Simulation summary

| Crystal | Symmetry | System | Functional | Remark | Result |
|---|---|---|---|---|---|
| amorphous SiO2 with a surface fluorine density of 4.1 nm⁻² | - | Mo atom (bonded to 4 N) of intact adsorbed Mo(NtBu)2(NMe2)2, coverage 0.69 per nm² | PBEsol ΔSCF on r2SCAN+rVV10 geometries | not checked against measurements; one small patch, and a learned potential made the glass; the surface is metastable, as it has a lower form; less sure for a transition metal in a compound | core-level Mo 3d5/2 binding-energy shift (relative to Mo bonded to 4 N in gaseous Mo(NtBu)2(NMe2)2) 1.03 eV |
| β-Si3N4 (0001) slab with 6.0 surface NH2 and 6.0 surface NH per square nanometer | - | etch step (*N)2(*NH)SiF + HF(g) + NH3(g) → (*N)(*NH)SiF2 + *NH + NH3(g) (HF breaking the Si-N back bond (to *N), with NH3 as the proton's relay), 1.50 nm² cell | ωB97M-V//r2SCAN+rVV10 | r2SCAN+rVV10 missed its lab check on barriers; a higher saddle may lie on the way; the saddle covers only a later part of the step; the saddle covers only part of the step | reverse barrier (from the adsorbed products) 0.25 eV |
| H-terminated diamond(100)-(2×1), one H per dimer atom, at an adsorbed HCl density of 1.0 per nm² | - | reaction HCl(g) → HCl(surface, split or whole), 1.01 nm² cell | r2SCAN+rVV10 | this method missed its lab check on metals; a rebuilt layer, which a real surface needn't reach | mean reaction energy (from zero up to this coverage) 0.91 eV |
| amorphous Ga-Zn oxide (Ga:Zn = 1:2) | - | O atom (bonded to 2 Ga and 2 Zn at 1.87 to 2.28 Å), defect-free, quenched sample 6 | HSE06 on r2SCAN geometries | such values missed their lab check; a learned potential made the glass | quadrupole coupling C_Q of ¹⁷O -4.79 MHz |
| m-ZrO2 | - | titanium incorporated on the zirconium sublattice neighboring an oxygen vacancy defect, in its lowest form at each charge | r2SCAN | the supercell may bias an open shell's anisotropy; not checked against measurements | lowest principal value of the elastic dipole (positive if it expands the crystal) (charge +1, Fermi level at the valence band top) -10.9 eV; middle principal value of the elastic dipole (positive if it expands the crystal) (charge +1, Fermi level at the valence band top) -4.2 eV; highest principal value of the elastic dipole (positive if it expands the crystal) (charge +1, Fermi level at the valence band top) -3.0 eV |
| sphalerite ZnTe | - | silicon incorporated on the tellurium sublattice, charge -2, no free-carrier scattering, 1e20 defects/cm³, 300 K, relaxation-time approximation | PBEsol (partly with r2SCAN force constants) + T-matrix and Boltzmann transport | the same calculation in r2SCAN missed its lab check on dopants that give free carriers; the defect's scattering is probably a little low; the change in the bonds probably reaches beyond the atoms calculated | phonon frequency (below which 50% of the heat is carried) 0.88 THz; phonon mean free path (below which 50% of the heat is carried) 510 nm |
| SiH3N(CH3)2 adsorbed on Co/Si-terminated CoSi(100) precovered with 4.3 PF3 per nm² | - | 1.17 nm² cell | optB88-vdW//rev-vdW-DF2 | the same calculation in rev-vdW-DF2 missed its lab check on clean surfaces; an adsorbed state may be short-lived | adsorption energy (negative if bound) -1.31 eV |
| zincblende Si0.5Ge0.5 | - | sulfur incorporated on the silicon sublattice, an ordered alloy, charge +1, spin 1/2, about Td symmetry, nucleus: Si with 4 Ge at 2.40 to 2.41 Å, 5.97 Å from the atom with the most spin, mean of 12 alike | r2SCAN on HSE06 geometries | - | net spin on the atom (in its Voronoi cell) 0.009 electrons |
| bare HfO2(-111) slab of the monoclinic polymorph | - | reaction GaEt3 → GaEt2* + Et* (dissociative adsorption), 1.31 nm² cell | rev-vdW-DF2//r2SCAN+rVV10 | r2SCAN+rVV10 missed its lab check on barriers; a lower path may exist | activation barrier (from the adsorbed state) 0.46 eV; transition-state energy (relative to the separated reactants) -0.99 eV; reverse barrier 0.04 eV; overall barrier (largest rise from any state to a later one) 0.46 eV |
| slab model of the monoclinic ZrO2 (111) surface (P21/c, free-standing, 6 cation layers) | - | bare, doped with 1 Al for Zr and 1 interstitial H per 49 Å² cell, dopants in the middle layers | one-shot HSE06 on r2SCAN+rVV10 orbitals and geometries | not checked against measurements | solution energy (taking up corundum and H2O and giving off monoclinic ZrO2) 1.163 eV per Al |
| Ge on Si's site near the interface of HfO2/SiO2 on Si(001) | - | 0.7 Å into the amorphous SiO2 from interface 2, the first interface of SiO2 with HfO2, at a site bonded to 4 O, Fermi level at the VBM of Si, against Ge and Si | r2SCAN | one site in one model; not converged with the cell's size; not checked against measurements | formation energy (charge 0) 3.70 eV |
| ZB GaAs | - | gold at an interstitial site, charge +1, no free-carrier scattering | PBEsol (partly with r2SCAN force constants) + T-matrix and Boltzmann transport | the same calculation in r2SCAN missed its lab check on dopants that give free carriers; the defect's scattering is probably a little low; rough, as an atom is too loosely held to be harmonic | lattice thermal conductivity at 300 K (1e17 defects/cm³) 35.8 W/(m K); lattice thermal conductivity at 300 K (1e18 defects/cm³) 34.3 W/(m K); lattice thermal conductivity at 300 K (1e19 defects/cm³) 27.5 W/(m K); lattice thermal conductivity at 300 K (1e20 defects/cm³) 14.4 W/(m K); lattice thermal conductivity at 300 K (1e21 defects/cm³) 5.28 W/(m K) |
| the gas-phase protolysis Nb((CH3)3CN)(N(CH3)2)3 + N2H4 → Nb((CH3)3CN)(N(CH3)2)2(NH2NH) + HN(CH3)2 | - | - | transition-state theory with Eckart tunneling on PW6B95-D3(BJ)//ωB97X-D3(BJ) | the same calculation in ωB97M-V missed its lab check on rates | log10 of the rate constant in cm³ molecule⁻¹ s⁻¹ (100 °C, high-pressure limit) -17.6; log10 of the rate constant in cm³ molecule⁻¹ s⁻¹ (200 °C, high-pressure limit) -17.1; log10 of the rate constant in cm³ molecule⁻¹ s⁻¹ (300 °C, high-pressure limit) -16.8; log10 of the rate constant in cm³ molecule⁻¹ s⁻¹ (400 °C, high-pressure limit) -16.5 |
| a-SnO2 | - | reaction Sn-O + H2 → Sn-H + H-O of one molecule with one Sn-O bond, at one 1.93 Å bond picked for a low transition state and for a low product, with the attacked Sn bonded to 5 O, and the leaving O to 2 Sn at an angle of 128° to the bond | transition-state theory on r2SCAN+rVV10 | not checked against measurements; a learned potential made the glass; may be several orders of magnitude too high; the search is unsure in glasses with a metal; reducing the cations instead may be far more favourable; the attacked bond doesn't fully break; no tunnelling or back reaction | log10 of the rate constant in s⁻¹ (once the molecule is beside the bond, 25 °C) 10.5; log10 of the rate per bond in s⁻¹ (in equilibrium with the gas at 1 bar, 25 °C) -3.4 |
| amorphous ternary oxide containing indium and zinc in a mole ratio of 1 to 5 | - | In atom (neighbours O at 2.13, 2.14, 2.15 and 2.20 Å; nearest metal Zn at 2.98 Å; 2.73 Å from the defect) with the most spin in its sphere at an O vacancy holding one H (charge 0; as H on metal; the missing O was bonded to 1 In and 3 Zn; nearest metals Zn at 1.9 Å, Zn at 2.2 Å, Zn at 2.2 Å, In at 2.7 Å and Zn at 3.1 Å) | r2SCAN | not checked against measurements; a learned potential made the glass; it may ionize in a larger cell; this method's Ga and In couplings were 30 to 70% too small in two measured radicals; the isotropic part lacks core polarization; this form is never the stable one in HSE06 | isotropic ¹¹⁵In hyperfine coupling 2344 MHz; principal ¹¹⁵In hyperfine value (smallest in size) 2279 MHz; principal ¹¹⁵In hyperfine value (middle in size) 2281 MHz; principal ¹¹⁵In hyperfine value (largest in size) 2470 MHz |
| amorphous In-Ga-Zn oxide (In:Ga:Zn = 3:2:1) | - | O atom (neighbours Ga at 1.85 Å (which has 4 O), Ga at 1.90 Å (3 O), Zn at 1.91 Å (3 O); 2.63 Å from the defect) at an O vacancy with one H 3.4 Å away (charge 0; as H on metal; the missing O was bonded to 1 Ga and 3 Zn; the metals nearest to the vacant site are Zn at 1.7 Å, Ga at 1.8 Å, Zn at 2.0 Å, In at 3.2 Å and Ga at 3.5 Å) | r2SCAN | a learned potential made the glass; this form is never the stable one in HSE06 | net s spin on the atom (in its PAW sphere) 0.005 electrons; net p spin on the atom (in its PAW sphere) 0.061 electrons |
| the reaction N2H4* → NH2NH* + H* on Mo(110) precovered with 3.6 PF3 per nm² | - | 1.12 nm² cell | harmonic transition-state theory on optB88-vdW//rev-vdW-DF2 | the same calculation in rev-vdW-DF2 missed its lab check on clean surfaces' barriers; the barrier may be too high, as the path starts above the reactants' lowest state | log10 of the forward rate constant in s⁻¹ (200 °C) 5.2; log10 of the forward rate constant in s⁻¹ (300 °C) 6.6; log10 of the forward rate constant in s⁻¹ (400 °C) 7.5; log10 of the backward rate constant in s⁻¹ (300 °C, per site at unit coverages) -3.0 |
| B1 MgO | - | palladium incorporated on the magnesium sublattice, charge +2, no free-carrier scattering, 1e20 defects/cm³ | PBEsol (partly with r2SCAN force constants) + T-matrix and Boltzmann transport | the same calculation in r2SCAN missed its lab check on dopants that give free carriers; the defect's scattering is probably a little low | lattice thermal conductivity at 200 K 56.1 W/(m K); lattice thermal conductivity at 400 K 30.7 W/(m K); lattice thermal conductivity at 600 K 20.5 W/(m K) |
| gaseous Pt(CO)2(py) | - | name: dicarbonyl(pyridine)platinum | r2SCAN-D4//ωB97X-D3(BJ) | not checked against measurements | adiabatic ionization energy 7.12 eV; vertical electron affinity 0.57 eV; adiabatic electron affinity (the anion is in loosely held pieces) 0.81 eV; anion vertical detachment energy (the anion is in loosely held pieces) 1.58 eV |
| zinc-blende GaP | F-43m | Hg on Ga's site, charge 0, spin 1/2, about Cs symmetry, nucleus: P with 3 Ga at 2.32 to 2.35 Å and 1 Hg at 2.48 Å, 4.05 Å from the atom with the most spin, mean of 2 alike | DD-PBE0 on HSE06 geometries | probably depends on the cell's size; sensitive to the k-mesh | net spin on the atom (in its Voronoi cell) 0.049 electrons |
| oxygen interstitial near the heterointerface of an amorphous Al2O3 film on amorphous InGa3Zn2O8 | - | 2.2 Å into the amorphous InGa3Zn2O8 from interface 1, bonded to 1 Al + 1 In + 1 Zn at charge +2, bonded to 2 Al + 1 Ga + 1 Zn at charge -2 | TASK | one site in one model; a metastable level in HSE06; the glass itself may hold the carrier; includes a wider rearrangement of the stack; the defect moves or rebonds away from this site; not converged with the cell's size; the same calculation in HSE06 missed its lab check | transition level above valence band of amorphous InGa3Zn2O8 (+1/0) 0.79 eV |
| Ru substituting for Ti at the (113) twin boundary in C54 TiSi2 | - | one solute atom per 0.72 nm², with a the shortest axis and c the longest | RPBE | not checked against measurements | segregation energy from a substitutional site in bulk TiSi2 (negative if bound) (most stable site) -1.01 eV |
| amorphous In-Ga-Zn-O (In:Ga:Zn = 2:1:1) | - | O atom (bonded to 1 In, 1 Ga and 2 Zn; 3.59 Å from the defect) at an O vacancy (charge 0; the missing O was bonded to 1 In and 2 Ga; nearest metals Ga at 1.1 Å, Ga at 1.7 Å, In at 2.6 Å, In at 3.0 Å and Zn at 3.3 Å) | r2SCAN | not checked against measurements; a learned potential made the glass; with the core hole its sign may differ | initial-state O 1s binding-energy shift (relative to its element's mean in the defect-free film) 0.48 eV; initial-state O 1s binding-energy shift (relative to the same atom without the defect) 0.29 eV |
| gadolinium-doped wurtzite GaN (33.3% of cation sites) | - | (0001) film at +2% biaxial strain, one quasi-random Ga32Gd16N48 cell, uniform polarization reversal through the layered hexagonal structure | r2SCAN+rVV10 | this method missed its lab check; real films switch at far lower fields | intrinsic coercive field from the path's steepest slope (forward) 25.6 MV/cm; intrinsic coercive field from the path's steepest slope (backward) 26.0 MV/cm |
| bare Rh(111) surface | - | Cl atom (bonded to 3 Rh of the surface; one of 2 alike) of the adsorbed product of the step WCl4* → WCl3* + Cl* (earlier: WCl5 dissociates at its bond to Cl), coverage 1.01 per nm² | PBEsol ΔSCF on r2SCAN+rVV10 geometries | not checked against measurements; the product may have lower forms | core-level Cl 2p3/2 binding-energy shift (relative to Cl bonded to H in gaseous HCl, after adding the adsorbate-free surface's work function) -3.43 eV |
| the reaction RuF2* + H* → RuF* + HF* on Al/Ru-terminated RuAl(110) | - | - | rev-vdW-DF2 | this method puts whole depositions too far uphill | reaction energy (each species adsorbed separately) 1.12 eV |
| wurtzite BeO | P63mc | Re on Be's site | HSE06 | spin-orbit coupling matters here, and is left out; less sure for a partly filled d or f shell; the host's gap may be too narrow | transition level above valence band (+3/+2) 2.09 eV; transition level below conduction band (+3/+2) 7.48 eV; transition level above valence band (+2/+1) 3.32 eV; transition level below conduction band (+2/+1) 6.24 eV; transition level above valence band (+1/0) 5.33 eV; transition level below conduction band (+1/0) 4.24 eV |
| bilayer of α-In2Se3-type Ga2Te3 (fourfold side down) in AbBcA BcCaB stacking | - | sites lettered from the bottom, anions in capitals | LDA | not checked against measurements; rough, as the gap is nearly or fully closed; a layer's own planes slip at some shifts, so it may keep its form only by symmetry | valence band maximum relative to the vacuum above -5.248 eV; conduction band minimum relative to the vacuum above -5.375 eV |
| Cl-substituted 2H-WSe2 (P63/mmc, 2.08% of Se replaced, N_Cl = 6.7×10²⁰ cm⁻³) | - | bulk layered crystal, periodic array of neutral dopants, at the undoped r2SCAN+rVV10 lattice, no spin-orbit coupling | HSE06 on r2SCAN+rVV10 geometries | not checked against measurements | shift on doping of the lowest level into which the conduction band edge splits -0.144 eV; spectral weight of the lowest level into which the conduction band edge splits 43 %; shift on doping of the second-lowest level into which the conduction band edge splits -0.008 eV; spectral weight of the second-lowest level into which the conduction band edge splits 48 % |
| CoAl | Pm-3m | under a constant hydrostatic tension of 2 GPa, in shear on (110) along [001], other stresses relaxed, stress and strain counted from the hydrostatic state | r2SCAN | run without spin, though a magnetic state lies lower at the highest stress | true shear stress (at 21% shear strain) 23.7 GPa; true shear stress (at 24.5% shear strain) 24.8 GPa; true shear stress (at 28% shear strain) 25.3 GPa; true shear stress (at 31.5% shear strain) 24.9 GPa; true shear stress (at 35% shear strain) 24.0 GPa |
| monoclinic P21/c Hf0.5Zr0.5O2 with 3.12% anion-site N doping and 1.56% of O sites vacant for charge compensation | - | clamped to the polar phase's (111) plane at -2% biaxial strain, in its own lowest orientation, one quasi-random Hf16Zr16O61N2 cell | r2SCAN+rVV10 | the monoclinic phase is strongly distorted | effective coordination number of N 3.8; mean bond length of N 2.126 Å |
| hydroxylated hexagonal La2O3(0001), with 10.0 OH per nm² | - | surface O atom (bonded to H and 2 La; accepting an H bond from O, donating an H bond to Cl; level with the adsorbate-free surface's top heavy atom) beside reacted SiHCl3 (split into Cl2HSi (on O) and Cl (on La)), coverage 0.83 per nm² | PBEsol ΔSCF on r2SCAN+rVV10 geometries | its lab check passed, but had no case like this; one of several forms of this termination; the surface is metastable, as it has a lower form; other products may be lower; a little less sure, as it converged slowly | core-level O 1s binding energy (from the vacuum level of the adsorbate-free surface, calibrated to one measured line) 534.58 eV |